Calculated properties

Crystal  Symmetry  System  Method  Mean P–O distance (defect P to 3 O neighbours) [Å]  Bond length r(N–P) in the defect centre [Å]
ZrSiO4  I41/amd  N on O's site next to P on Si's site, charge +1, Cs symmetry  PBEsol at r2SCAN's lattice  1.551  1.625